DFT results

With r²SCAN, we obtain for SrZn₂Al₂ [I4/mmm] a phonon-limited resistivity at 300 K along the most conductive direction (r2SCAN) of 9.65 uOhm cm, a resistivity ratio of the least conductive to the most conductive direction at the r2SCAN level of 1.3, an electrical resistivity due to phonon scattering at 77 K, calculated with Ziman's formula and the r2SCAN functional of 1.48 uOhm cm, a temperature coefficient of the phonon-limited resistivity at 300 K in r2SCAN of 0.37 % per K, a Drude relaxation time at 300 K (r2SCAN) of 12.9 fs and a plasma energy ħω_p (r2SCAN) of 6.02 eV. Calculations on Heusler LiNi₂Sn with r²SCAN yield a phonon-limited resistivity at 300 K along the most conductive direction (r2SCAN) of 9.92 uOhm cm, a resistivity ratio of the least conductive to the most conductive direction at the r2SCAN level of 1, an electrical resistivity due to phonon scattering at 77 K, calculated with Ziman's formula and the r2SCAN functional of 1.97 uOhm cm, a temperature coefficient of the phonon-limited resistivity at 300 K in r2SCAN of 0.35 % per K, a Drude relaxation time at 300 K (r2SCAN) of 11.7 fs and a plasma energy ħω_p (r2SCAN) of 6.50 eV. Calculations on RbPd₅TlTe₂ [P4/mmm] with r²SCAN yield a phonon-limited resistivity at 300 K along the most conductive direction (r2SCAN) of 23.79 uOhm cm, a resistivity ratio of the least conductive to the most conductive direction at the r2SCAN level of 70.18, an electrical resistivity due to phonon scattering at 77 K, calculated with Ziman's formula and the r2SCAN functional of 7.14 uOhm cm, a temperature coefficient of the phonon-limited resistivity at 300 K in r2SCAN of 0.346 % per K, a Drude relaxation time at 300 K (r2SCAN) of 13.3 fs and a plasma energy ħω_p (r2SCAN) of 3.22 eV. Calculations on Rh₂BeGe [Fm-3m] with r²SCAN yield a phonon-limited resistivity at 300 K along the most conductive direction (r2SCAN) of 14.20 uOhm cm, a resistivity ratio of the least conductive to the most conductive direction at the r2SCAN level of 1, a Ziman resistivity ρe-ph at T = 77 K of 2.31 uOhm cm, a temperature coefficient of the phonon-limited resistivity at 300 K in r2SCAN of 0.367 % per K, a Drude relaxation time at 300 K (r2SCAN) of 12.9 fs and a plasma energy ħω_p (r2SCAN) of 5.17 eV. With r²SCAN, we obtain for NbMoN [P4/nmm] a phonon-limited resistivity at 300 K along the most conductive direction (r2SCAN) of 10.02 uOhm cm, a resistivity ratio of the least conductive to the most conductive direction at the r2SCAN level of 4.97, an electrical resistivity due to phonon scattering at 77 K, calculated with Ziman's formula and the r2SCAN functional of 1.54 uOhm cm, a temperature coefficient of the phonon-limited resistivity at 300 K in r2SCAN of 0.40 % per K, a Drude relaxation time at 300 K (r2SCAN) of 11.4 fs and a plasma energy ħω_p (r2SCAN) of 5.61 eV. With r²SCAN, we obtain for Rb₂K₅BH₄ [I-4m2] a phonon-limited resistivity at 300 K along the most conductive direction (r2SCAN) of 8.57 uOhm cm, a resistivity ratio of the least conductive to the most conductive direction at the r2SCAN level of 58.46, an electrical resistivity due to phonon scattering at 77 K, calculated with Ziman's formula and the r2SCAN functional of 2.88 uOhm cm, a temperature coefficient of the phonon-limited resistivity at 300 K in r2SCAN of 0.341 % per K, a Drude relaxation time at 300 K (r2SCAN) of 42.6 fs and a plasma energy ħω_p (r2SCAN) of 3.00 eV. With r²SCAN, we obtain for SrCu2Sn2 [C2/m] a phonon-limited resistivity at 300 K along the most conductive direction (r2SCAN) of 15.66 uOhm cm, a resistivity ratio of the least conductive to the most conductive direction at the r2SCAN level of 1.64, an electrical resistivity due to phonon scattering at 77 K, calculated with Ziman's formula and the r2SCAN functional of 3.86 uOhm cm, a temperature coefficient of the phonon-limited resistivity at 300 K in r2SCAN of 0.346 % per K, a Drude relaxation time at 300 K (r2SCAN) of 10.4 fs and a plasma energy ħω_p (r2SCAN) of 4.94 eV. Calculations on LuScMg₃Cd₃ [Pmm2] with r²SCAN yield a phonon-limited resistivity at 300 K along the most conductive direction (r2SCAN) of 11.10 uOhm cm, a resistivity ratio of the least conductive to the most conductive direction at the r2SCAN level of 1.15, an electrical resistivity due to phonon scattering at 77 K, calculated with Ziman's formula and the r2SCAN functional of 2.20 uOhm cm, a temperature coefficient of the phonon-limited resistivity at 300 K in r2SCAN of 0.354 % per K, an electron momentum relaxation time at 300 K (Drude model) of 18.9 fs and a plasma energy ħω_p (r2SCAN) of 4.65 eV. With r²SCAN, we obtain for Ti₂P [P-62m] a phonon-limited resistivity at 300 K along the most conductive direction (r2SCAN) of 131.07 uOhm cm. With r²SCAN, we obtain for Sc3Be8P8 [P-3m1] a phonon-limited resistivity at 300 K along the most conductive direction (r2SCAN) of 23.51 uOhm cm, a resistivity ratio of the least conductive to the most conductive direction at the r2SCAN level of 8.42, an electrical resistivity due to phonon scattering at 77 K, calculated with Ziman's formula and the r2SCAN functional of 2.14 uOhm cm, a phonon-limited (1/ρ)(dρ/dT) at T = 300 K of 0.453 % per K, a Drude relaxation time at 300 K (r2SCAN) of 21.1 fs and a plasma energy ħω_p (r2SCAN) of 2.64 eV. With r²SCAN, we obtain for NiGa [P6/mmm] a phonon-limited resistivity at 300 K along the most conductive direction (r2SCAN) of 2.88 uOhm cm, a resistivity ratio of the least conductive to the most conductive direction at the r2SCAN level of 8.87, an electrical resistivity due to phonon scattering at 77 K, calculated with Ziman's formula and the r2SCAN functional of 0.99 uOhm cm, a temperature coefficient of the phonon-limited resistivity at 300 K in r2SCAN of 0.37 % per K, an electron momentum relaxation time at 300 K (Drude model) of 22.1 fs and a plasma energy ħω_p (r2SCAN) of 5.61 eV. With r²SCAN, we obtain for Li2IrAl [F-43m] a phonon-limited resistivity at 300 K along the most conductive direction (r2SCAN) of 6.40 uOhm cm, a resistivity ratio of the least conductive to the most conductive direction at the r2SCAN level of 1, an electrical resistivity due to phonon scattering at 77 K, calculated with Ziman's formula and the r2SCAN functional of 0.92 uOhm cm, a temperature coefficient of the phonon-limited resistivity at 300 K in r2SCAN of 0.39 % per K, a Drude relaxation time at 300 K (r2SCAN) of 17.3 fs and a plasma energy ħω_p (r2SCAN) of 6.64 eV. Calculations on RbIn4 [I4/mmm] with r²SCAN yield a phonon-limited resistivity at 300 K along the most conductive direction (r2SCAN) of 17.50 uOhm cm, a resistivity ratio of the least conductive to the most conductive direction at the r2SCAN level of 3.53, an electrical resistivity due to phonon scattering at 77 K, calculated with Ziman's formula and the r2SCAN functional of 5.10 uOhm cm, a temperature coefficient of the phonon-limited resistivity at 300 K in r2SCAN of 0.341 % per K, an electron momentum relaxation time at 300 K (Drude model) of 10.2 fs and a plasma energy ħω_p (r2SCAN) of 4.58 eV. Calculations on Li₂IrGa [F-43m] with r²SCAN yield a phonon-limited resistivity at 300 K along the most conductive direction (r2SCAN) of 6.97 uOhm cm, a resistivity ratio of the least conductive to the most conductive direction at the r2SCAN level of 1, an electrical resistivity due to phonon scattering at 77 K, calculated with Ziman's formula and the r2SCAN functional of 1.13 uOhm cm, a temperature coefficient of the phonon-limited resistivity at 300 K in r2SCAN of 0.38 % per K, a Drude relaxation time at 300 K (r2SCAN) of 15.7 fs and a plasma energy ħω_p (r2SCAN) of 6.69 eV. Calculations on La₃ThAs₄ [Pm-3m] with r²SCAN yield a phonon-limited resistivity at 300 K along the most conductive direction (r2SCAN) of 27.48 uOhm cm, a resistivity ratio of the least conductive to the most conductive direction at the r2SCAN level of 1, an electrical resistivity due to phonon scattering at 77 K, calculated with Ziman's formula and the r2SCAN functional of 4.54 uOhm cm, a temperature coefficient of the phonon-limited resistivity at 300 K in r2SCAN of 0.36 % per K, a Drude relaxation time at 300 K (r2SCAN) of 17.9 fs and a plasma energy ħω_p (r2SCAN) of 3.16 eV. Calculations on CrB-type ScSi with r²SCAN yield a phonon-limited resistivity at 300 K along the most conductive direction (r2SCAN) of 8.78 uOhm cm and an electron–phonon resistivity ρe-ph at 300 K times mass density of 60.0 μΩ cm g/cm³.